DFT results

At the r²SCAN level, the neutral carbon vacancy (next to 3 Nb and 3 Ta) in C4Nb3Ta5 (Cm, no. 8) (36-atom host supercell) shows a mean outward NN displacement Δr around the defect of 0.040 angstrom and a maximum host-atom displacement Δr_max of 0.065 angstrom.